low-density a-InGaZnO4 model with ρ = 5.53 g·cm⁻³, In atom (neighbours O at 2.09, 2.13, 2.18, 2.21, 2.26 and 2.34 Å; nearest metal Zn at 2.93 Å; 5.14 Å from the defect) at an O vacancy (charge +1; the missing O was bonded to 2 In and 1 Ga; nearest metals Ga at 1.3 Å, In at 1.9 Å, In at 2.7 Å, Ga at 3.3 Å and Zn at 3.6 Å) / DFT-r2SCAN (remark: not checked against measurements; a learned potential made the glass; this method's Ga and In couplings were 30 to 70% too small in two measured radicals; the isotropic part lacks core polarization; this form is never the stable one in HSE06) / ¹¹⁵In Fermi contact hyperfine coupling: 63.3 MHz / smallest-magnitude eigenvalue of the In-115 hyperfine matrix: 61.6 MHz / intermediate-magnitude principal value of the ¹¹⁵In hyperfine tensor: 62.0 MHz / A_max(¹¹⁵In) (hyperfine principal value of largest magnitude): 66.4 MHz